Simulation summary

* Ba3Ho2O6 (R-3c), compare: mixture: RPBE (remark: 4f levels left out) bandgap computed using the RPBE functional 3.66 eV
* Li<sub>2</sub>HgSe<sub>2</sub> (P3m1, No. 156): r²SCAN+rVV10 formation enthalpy -0.91 eV per atom
* CoNiP (Pnma): r²SCAN average volume per atom 10.6 A^3/atom
* lead phosphate (C2, No. 5): PBE computed E<sub>g</sub> (direct) 3.74 eV